Computed values

When Ba2CdHgO4 [Pmn21] is calculated with HSE06@PBE, the calculated band gap is 1.7 eV.
We ran PET-MAD-S 1.6 (machine-learned potential) on rhombohedral ZrNbC2 [R-3m, #166] (uniaxial strain ε = +1.5% along [0001]) and found that its energy relative to the unstrained cell is 3.012 meV/atom and its uniaxial stress, positive in tension is 5.449 GPa.
We ran DFT (LDA) on In2GaSeS3 [P3m1] (at 4.5 GPa) and found that its calculated band gap is 0.0 eV.
We ran PET-MAD-S 1.6 (machine-learned potential) on Mg2AsI [R3m] and found that its lowest optical phonon at the zone centre (negative if imaginary) is 35.07 cm⁻¹.